PBEsol on HSE06 geometries gives the titanium-zirconium pair (Ti(Hf)–Zr(Hf)) in monoclinic hafnium oxide (charge -2, spin 1, about C1 symmetry, nucleus: O with 3 Hf at 2.10 to 2.19 Å and 1 Ti at 2.25 Å, 2.25 Å from the atom with the most spin) an isotropic ¹⁷O hyperfine constant A_iso of 2.48 MHz, an axial component of the ¹⁷O hyperfine tensor, (A∥ − A_iso)/2 of -1.19 MHz and a net unpaired spin inside the atomic Voronoi polyhedron of 0.042 electrons.

PBEsol on HSE06 geometries gives the gallium-scandium pair (Ga(Zr)–Sc(Zr)) in monoclinic zirconia (charge -1, spin 1/2, about C1 symmetry, nucleus: O with 3 Zr at 2.05 to 2.20 Å, 2.73 Å from the atom with the most spin) (remark: this charge is never the stable one) an isotropic ¹⁷O hyperfine constant A_iso of -7.33 MHz, an axial component of the ¹⁷O hyperfine tensor, (A∥ − A_iso)/2 of -12.1 MHz and a net unpaired spin inside the atomic Voronoi polyhedron of 0.077 electrons.